Calculated properties

[r2SCAN + one-dimensional multiphonon theory with HSE06 coupling] alpha-quartz GeO2 in P3121, F on O's site, net spin 0 μB at charge +1 and 1 μB at charge 0 (remark: one charge is never the lowest (negative U); one vibration describes it poorly; from an extrapolated curve; other routes probably dominate; such values missed their lab check badly, and real capture can be far faster): σn (direct multiphonon, 300 K, q = +1) = 3.9e-16 cm²
[DD-r2SCAN + one-dimensional multiphonon theory with HSE06 coupling] cubic indium oxide, tellurium on the oxygen site, total magnetic moment 1 μB for q = +3 and 0 μB for q = +2, metastable configuration at q = +3 (remark: it has rearranged away from the named sites; one charge is never the lowest (negative U); one vibration describes it poorly; other routes probably dominate; such values missed their lab check badly, and real capture can be far faster): σn (direct multiphonon, 300 K, q = +3) = 3.5e-20 cm²
[HSE06 + one-dimensional multiphonon theory] 4H-silicon carbide in P6_3mc, aluminum-hydrogen pair (Al(Si)–H(i)), Si_k site, net magnetic moment 1 μB when the charge is -1 and 0 μB when it is -2 (remark: one charge is never the lowest (negative U); the pair isn't bound at some charges; from an extrapolated curve; other routes probably dominate; such values missed their lab check badly, and real capture can be far faster): σp (direct multiphonon, 300 K, q = -2) = 1e-17 cm², σp (direct multiphonon, 150 K, q = -2) = 1.6e-17 cm², σp (direct multiphonon, 450 K, q = -2) = 1.1e-17 cm², nonradiative hole capture coefficient at room temperature, direct multiphonon emission, for a centre initially in charge state -2 = 9.2e-11 cm³/s, activation energy of the hole capture cross section near 300 K for charge state -2 = 0.00 eV
[r2SCAN + one-dimensional multiphonon theory with HSE06 coupling] IGZO (InGaZnO4) in P2/m, tin-vacancy pair (Sn(Ga)–V(Ga)), cation-ordered structure, total magnetic moment 2 μB for q = 0 and 1 μB for q = -1 (remark: one charge is never the lowest (negative U); the spin is unsure; such values missed their lab check badly, and real capture can be far faster): σn (direct multiphonon, 300 K, q = 0) = 1.3e-21 cm²
[DD-r2SCAN + one-dimensional multiphonon theory with HSE06 coupling] zincblende Si0.5Ge0.5 in F-43m, vacancy-oxygen pair (V(Si)–O(i)), chemically ordered alloy, total spin moment of 0 μ_B in the 0 charge state and 1 μ_B in the -1 charge state (remark: the same atoms are lower as another defect; from an extrapolated curve; other routes probably dominate; such values missed their lab check badly, and real capture can be far faster): σn (direct multiphonon, 300 K, q = 0) = 2.8e-22 cm²
[HSE06 + one-dimensional multiphonon theory] monoclinic ZrO2 in P21/c, Ba on Zr's site, net spin 2 μB at charge +2 and 1 μB at charge +1 (remark: the same atoms are lower as another defect; the carrier changes its orbital on the way; the host also self-traps holes; from an extrapolated curve; such values missed their lab check badly, and real capture can be far faster): σp (direct multiphonon, 300 K, q = +1) = 7e-18 cm², σp (direct multiphonon, 150 K, q = +1) = 4.2e-19 cm², σp (direct multiphonon, 450 K, q = +1) = 2.9e-17 cm², nonradiative hole capture coefficient at room temperature, direct multiphonon emission, for a centre initially in charge state +1 = 4.5e-11 cm³/s, activation energy of the hole capture cross section near 300 K for charge state +1 = 0.10 eV
[DD-r2SCAN + one-dimensional multiphonon theory with HSE06 coupling] tetragonal strontium titanate in I4/mcm, iridium on the titanium site, overall spin moment 2 μB when the defect charge is +1, 1 μB when it is 0 (remark: the carrier changes its orbital on the way; depends on the cell's size; may include a distortion of the host itself; from an extrapolated curve; depends on where the coupling is taken; such values missed their lab check badly, and real capture can be far faster): σp (direct multiphonon, 300 K, q = 0) = 1.3e-18 cm²
[DD-r2SCAN + one-dimensional multiphonon theory with HSE06 coupling] monoclinic HfO2 in P21/c, Si on Hf's site next to Si on Hf's site, net spin 1 μB at charge -1 and 0 μB at charge -2 (remark: one charge is never the lowest (negative U); such values missed their lab check badly, and real capture can be far faster): σn (direct multiphonon, 300 K, q = -1) = 1.3e-16 cm²